Calculations on Pt substituting for Co (site 5 of 7) in Co7NiCu4 in P3m1 (3.57% Pt) with DFT (PBEsol) yield a length of lattice vector a of 2.478 Å, a unit cell dimension c of 24.39 Å, an average bond length at the dopant site (12 nearest neighbors) of 2.492 Å and a ΔV<sub>atom</sub>/V<sub>atom</sub> of 1.219 %.
With hybrid DFT (HSE06), we obtain for ReCr<sub>2</sub>O<sub>6</sub> in #136 (remark: doubtful: it includes the strain energy of another functional's geometry) a heat of formation of -1.97 eV atom⁻¹.
Calculations on Y<sub>5</sub>SiSe<sub>5</sub>(100) surface in #12 (18.2 Å slab) with hybrid DFT (HSE06) yield an electronic DOS in a window of about ±0.2 eV centered on the Fermi energy of 0.265 states/eV per atom.
With EV93, we obtain for Hg1 Li2 Sn1 Te4 in I-42m a computed width of the largest electronic gap close to E<sub>F</sub> of 0.931 eV and a computed E<sub>LUMO</sub> − E<sub>HOMO</sub> of 0.931 eV.
With MACE-MPA-0 (machine-learned potential), we obtain for Ni<sub>3</sub>PtPd<sub>8</sub>Tl<sub>4</sub> in #139 a volume per atom of 16.5 A^3/atom.
Calculations on the (110) surface of In2GeS in I-42d (6.3 Å film) with sX-LDA yield a computed minimum vertical band gap of 0.636 eV.
Calculations on Hf3Se2 in I4/mmm with rVV10 yield a volume per atom of 22.0 A^3/atom.
Calculations on Ir<sub>3</sub>CoSi<sub>2</sub> in #26 with DFT (PBEsol) yield a longitudinal sound velocity v<sub>l</sub> (polycrystalline) of 5.347 km/s, a S-wave velocity of the polycrystalline material of 2.708 km/s and a θ<sub>D</sub> from elastic constants of 387.5 K.
With PET-MAD-S 1.6 (machine-learned potential), we obtain for AuCuSn<sub>2</sub> in #148 a volume per atom of 20.9 A^3/atom.
With DFT (r2SCAN), we obtain for a sheet of MgTeMoO6 an ionization energy of 8.23 eV.
With r²SCAN+D3(BJ)+SOC, we obtain for the (11-20) surface of Mo2Ru4CuAl in R-3m (6.4 Å film) a workfunction of 4.80 eV.
With SevenNet-l3i5 (machine-learned potential), we obtain for Sc4RhNi2 in R-3m a heat of formation of -0.57 eV atom⁻¹.
Calculations on Cs<sub>3</sub>K<sub>2</sub>LiBi<sub>2</sub> in #166 with MACE-MPA-0 (machine-learned potential) yield an elastic stiffness c44 of 3.94 GPa, a highest Γ-point phonon frequency of the simulation cell of 401.0 1/cm, a ν<sub>VRH</sub> of 0.291, a longitudinal sound velocity v<sub>l</sub> (polycrystalline) of 2.140 km/s, a S-wave velocity of the polycrystalline material of 1.162 km/s and a θ<sub>D</sub> from elastic constants of 109.0 K.
With mBEEF, we obtain for SrCoSi in #129 an electronic DOS in a window of about ±0.2 eV centered on the Fermi energy of 0.516 states/eV per atom.
With r²SCAN+SOC, we obtain for a neutral platinum-site vacancy (next to 6 Hf, 2 Pt and 4 Si) in HfPtSi in #11 (36-atom host supercell) an electronic DOS in a window of about ±0.4 eV centered on the Fermi energy of 0.291 states/eV per atom.
Calculations on the (100) surface of Cd2SnGeP4 in I-4 (8.7 Å film) with hybrid DFT (HSE06) yield a computed E<sub>g</sub> of 1.33 eV.
Calculations on Y<sub>2</sub>Ag<sub>2</sub>Mg<sub>3</sub> in #12 with DFT (r2SCAN) yield an average bond length from Mg to its 5 closest atoms of 2.952 Å.
With PET-OMat-S (machine-learned potential), we obtain for TiMnSb(100) surface in #129 (6.1 Å slab) a surface energy per unit area of 1.39 J m⁻².
Calculations on Y<sub>2</sub>PdCuAl<sub>4</sub>(010) surface in #38 (4.2 Å slab) with DFT (r2SCAN) yield a workfunction of 3.81 eV.
Calculations on Mg<sub>6</sub>SeS<sub>5</sub> in #6 with MS1 yield a volume per atom of 23.4 A^3/atom.
Calculations on the (10-11) surface of SrTa2O6 in P-31m (10.4 Å film) with hybrid DFT (HSE06) yield an electron affinity (EA) of 2.18 eV.
Calculations on Pt<sub>3</sub>Ni<sub>2</sub>Al(010) surface in #65 (11.6 Å slab) with DFT (PBEsol) yield a surface energy per unit area of 2.25 J m⁻².
Calculations on Ti<sub>7</sub>Nb<sub>3</sub>Ga<sub>3</sub>Sb<sub>3</sub> in #189 with PBEsol+DMFT yield a largest paramagnetic-state d-shell local moment at long times of 0.266 Bohr magnetons and a largest instantaneous d-shell magnetic moment of 1.778 Bohr magnetons.
Calculations on Au<sub>4</sub>CuGa(010) surface in #65 (10.9 Å slab) with DFT (r2SCAN) yield a workfunction of 4.92 eV.